{"compound": "Li3P", "space_group": "Fm-3m", "system": "temperature: 1000", "method": "PET-MAD corrected by r²SCAN+rVV10, by classical dynamics at 300 K", "linear thermal expansivity at 300 K by molecular dynamics using an interatomic potential corrected by density functional theory [×10⁻⁶ K⁻¹]": 39.7}
{"compound": "HgCa2AsP", "space_group": "Cmc21, orthorhombic", "system": "temperature: 800", "method": "PET-MAD corrected by r²SCAN+rVV10, by classical dynamics at 300 K", "linear thermal expansivity at 300 K by molecular dynamics using an interatomic potential corrected by density functional theory [×10⁻⁶ K⁻¹]": 18.5}